First-principles data

Gd2PtAl4Ge2 [I4/mmm]; r²SCAN; aluminum 3p occupation number per atom 2.0; E_F-referenced center of mass of the occupied Al 3p partial DOS -4.61 eV; germanium 4s occupation number per atom 1.3; E_F-referenced center of mass of the occupied Ge 4s partial DOS -9.02 eV; germanium 4p occupation number per atom 3.0; E_F-referenced center of mass of the occupied Ge 4p partial DOS -3.18 eV
La3CoSn2 [Pnma]; r²SCAN; tin 5s occupation number per atom 1.4; E_F-referenced center of mass of the occupied Sn 5s partial DOS -7.19 eV; tin 5p occupation number per atom 3.0; E_F-referenced center of mass of the occupied Sn 5p partial DOS -1.78 eV
La₄PdGe [Pmmn]; r²SCAN; lanthanum 5d occupation number per atom 2.3; E_F-referenced center of mass of the occupied La 5d partial DOS -1.55 eV; lanthanum 4f occupation number per atom 0.2; E_F-referenced center of mass of the occupied La 4f partial DOS -1.38 eV; palladium 4d occupation number per atom 9.1; E_F-referenced center of mass of the occupied Pd 4d partial DOS -3.39 eV
Li6CoCl8 [Fm-3m]; r2SCAN+U; cobalt 3d occupation number per atom 7.2; mean energy of the filled cobalt 3d states measured from the valence band edge -2.78 eV; chlorine 3p occupation number per atom 5.7; mean energy of the filled chlorine 3p states measured from the valence band edge -1.90 eV
BaSb₂ [P2₁/m]; r2SCAN+rVV10; barium 5p occupation number per atom 6.0; E_F-referenced center of mass of the occupied Ba 5p partial DOS -14.06 eV; antimony 5s occupation number per atom 1.8; E_F-referenced center of mass of the occupied Sb 5s partial DOS -9.40 eV; antimony 5p occupation number per atom 3.8; E_F-referenced center of mass of the occupied Sb 5p partial DOS -2.72 eV
ZrRuAs [Pnma]; r²SCAN; zirconium 4d occupation number per atom 3.1; E_F-referenced center of mass of the occupied Zr 4d partial DOS -2.69 eV; ruthenium 4d occupation number per atom 7.3; E_F-referenced center of mass of the occupied Ru 4d partial DOS -2.57 eV; arsenic 4s occupation number per atom 1.4; E_F-referenced center of mass of the occupied As 4s partial DOS -12.47 eV
C₆H₂₀BGaO [P-1]; r2SCAN+rVV10; gallium 4s occupation number per atom 0.8; mean energy of the filled gallium 4s states measured from the valence band edge -4.98 eV; gallium 4p occupation number per atom 1.2; mean energy of the filled gallium 4p states measured from the valence band edge -3.25 eV; hydrogen 1s occupation number per atom 0.8; mean energy of the filled hydrogen 1s states measured from the valence band edge -4.00 eV
Nd₅Si₃C [P6₃/mcm]; r²SCAN; neodymium 5d occupation number per atom 2.0; silicon 3p occupation number per atom 3.1; E_F-referenced center of mass of the occupied Si 3p partial DOS -1.37 eV; carbon 2p occupation number per atom 3.1; E_F-referenced center of mass of the occupied C 2p partial DOS -1.36 eV
LaRhGa₆ [P4/mmm]; r²SCAN; gallium 4s occupation number per atom 1.0; E_F-referenced center of mass of the occupied Ga 4s partial DOS -6.83 eV; gallium 4p occupation number per atom 2.0; E_F-referenced center of mass of the occupied Ga 4p partial DOS -3.58 eV
ScMn₆Ga₆ [Imm2]; r²SCAN; scandium 3d occupation number per atom 1.9; E_F-referenced center of mass of the occupied Sc 3d partial DOS -2.03 eV; manganese 3d occupation number per atom 5.7; E_F-referenced center of mass of the occupied Mn 3d partial DOS -2.80 eV; gallium 4s occupation number per atom 1.3; E_F-referenced center of mass of the occupied Ga 4s partial DOS -6.55 eV
Fe₆Al₅ [C2/m]; r²SCAN; iron 3d occupation number per atom 6.8; E_F-referenced center of mass of the occupied Fe 3d partial DOS -2.68 eV; aluminum 3p occupation number per atom 2.4; E_F-referenced center of mass of the occupied Al 3p partial DOS -3.83 eV
Ni₃PtCu₃ [P6₃/m]; r²SCAN; nickel 3d occupation number per atom 8.8; E_F-referenced center of mass of the occupied Ni 3d partial DOS -1.92 eV; platinum 5d occupation number per atom 9.1; E_F-referenced center of mass of the occupied Pt 5d partial DOS -4.07 eV; copper 3d occupation number per atom 9.8; E_F-referenced center of mass of the occupied Cu 3d partial DOS -2.85 eV
C12H8Ag3N3O7 [P-1]; r2SCAN+rVV10; nitrogen 2p occupation number per atom 3.0; mean energy of the filled nitrogen 2p states measured from the valence band edge -6.11 eV; hydrogen 1s occupation number per atom 0.7; mean energy of the filled hydrogen 1s states measured from the valence band edge -6.62 eV
C₂₂H₁₂S [P2₁]; r2SCAN+rVV10; carbon 2p occupation number per atom 3.0; hydrogen 1s occupation number per atom 0.7; mean energy of the filled hydrogen 1s states measured from the valence band edge -6.57 eV; sulfur 3p occupation number per atom 4.0; mean energy of the filled sulfur 3p states measured from the valence band edge -4.30 eV
PbHoInBr6 [P-31c]; r2SCAN+rVV10; indium 5p occupation number per atom 0.8; bromine 4p occupation number per atom 5.4; mean energy of the filled bromine 4p states measured from the valence band edge -2.40 eV
La₂Cu₃Ga₅ [P-4m2]; r²SCAN; lanthanum 5d occupation number per atom 2.2; E_F-referenced center of mass of the occupied La 5d partial DOS -2.50 eV; lanthanum 4f occupation number per atom 0.2; E_F-referenced center of mass of the occupied La 4f partial DOS -1.75 eV; copper 3d occupation number per atom 9.7; E_F-referenced center of mass of the occupied Cu 3d partial DOS -3.22 eV
LiPaBr5 [C2/c]; r2SCAN+rVV10; protactinium 6d occupation number per atom 2.2; protactinium 5f occupation number per atom 1.8; mean energy of the filled protactinium 5f states measured from the valence band edge -1.22 eV; bromine 4p occupation number per atom 5.3; mean energy of the filled bromine 4p states measured from the valence band edge -3.27 eV
FePdSi [P4/nmm]; r²SCAN; iron 3d occupation number per atom 6.9; E_F-referenced center of mass of the occupied Fe 3d partial DOS -2.77 eV; palladium 4d occupation number per atom 9.3; E_F-referenced center of mass of the occupied Pd 4d partial DOS -4.08 eV; silicon 3p occupation number per atom 3.0; E_F-referenced center of mass of the occupied Si 3p partial DOS -4.60 eV
Ba₂Ga(OH)₇ [C2/c]; r²SCAN; oxygen 2p occupation number per atom 5.1; mean energy of the filled oxygen 2p states measured from the valence band edge -1.88 eV; hydrogen 1s occupation number per atom 0.3; mean energy of the filled hydrogen 1s states measured from the valence band edge -4.73 eV
BaLaAg₃ [Cmcm]; r²SCAN; silver 4d occupation number per atom 9.8; E_F-referenced center of mass of the occupied Ag 4d partial DOS -5.01 eV
TaNb₁₄In [P4/mmm]; r²SCAN; tantalum 5d occupation number per atom 3.9; E_F-referenced center of mass of the occupied Ta 5d partial DOS -1.78 eV; niobium 4d occupation number per atom 4.2; E_F-referenced center of mass of the occupied Nb 4d partial DOS -1.75 eV; indium 5s occupation number per atom 1.0; E_F-referenced center of mass of the occupied In 5s partial DOS -6.71 eV
Ga₂(SeO₃)₃ [P6₃/m]; r²SCAN; gallium 4s occupation number per atom 0.5; mean energy of the filled gallium 4s states measured from the valence band edge -6.23 eV; gallium 4p occupation number per atom 0.8; mean energy of the filled gallium 4p states measured from the valence band edge -4.31 eV; selenium 4p occupation number per atom 2.1; mean energy of the filled selenium 4p states measured from the valence band edge -4.46 eV
Ba₂Ca₆Rh [Fm-3m]; r²SCAN; barium 5p occupation number per atom 6.0; E_F-referenced center of mass of the occupied Ba 5p partial DOS -14.49 eV; rhodium 4d occupation number per atom 9.2; E_F-referenced center of mass of the occupied Rh 4d partial DOS -2.06 eV
La2Ir4AlSi3 [P-4m2]; r²SCAN; lanthanum 5d occupation number per atom 2.2; E_F-referenced center of mass of the occupied La 5d partial DOS -3.04 eV; lanthanum 4f occupation number per atom 0.2; E_F-referenced center of mass of the occupied La 4f partial DOS -2.23 eV; iridium 5d occupation number per atom 8.1; E_F-referenced center of mass of the occupied Ir 5d partial DOS -3.24 eV